HfO2 (Pca21), Sr on Hf's site next to Sr on Hf's site, in its lowest form at each charge by DD-r2SCAN (remark: the supercell may bias an open shell's anisotropy; not checked against measurements) → lowest diagonal component of the elastic dipole tensor in its principal axes, for charge state -1 and a Fermi level at the valence band edge (positive if it swells the crystal) 31.0 eV, intermediate principal value of the elastic dipole tensor (positive = expansive) for charge state -1, Fermi level at the VBM 40.9 eV, P_max(q = -1, E_F = E_VBM), largest eigenvalue of the elastic dipole tensor (positive = expansion) 49.5 eV